DFT results

## TiNi4(1 1 0) surface (I4/m), 4.0 Å thin film
DFT-LDA results
remark: doubtful: the average over energy may be far from the value at the Fermi level itself, and can even change the other way
density of states within about 0.2 eV of the Fermi level: 1.460 states/eV per atom

## Hf5Zr2N2 (C2/m)
HSE06 hybrid DFT results
remark: doubtful: it includes the strain energy of another functional's geometry
formation energy: -0.79 eV per atom

## Ir27AuRh4 (Cmmm)
HSEsol results
density of states within about 0.4 eV of the Fermi level: 0.704 states/eV per atom

## K3H2GeNO3 (P-1), neutral N vacancy, 40-atom cell, from the pure elements
HSE06 hybrid DFT results
formation energy: 3.11 eV

## YScO4 (Cm), (010) surface, 5.3 Å film
HSE06 hybrid DFT results
calculated smallest direct gap: 3.608 eV

## Ru5Co (R32)
r2SCAN meta-GGA results
density of states within about 0.2 eV of the Fermi level: 0.959 states/eV per atom

## cubic MgZrF6
sX-LDA results
calculated widest gap near the Fermi level: 9.394 eV
calculated gap between filled and empty levels: 9.394 eV

## Sr3Al2SnO9 (P-3m1)
rev-vdW-DF2 results
density of states within about 0.4 eV of the Fermi level: 0.569 states/eV per atom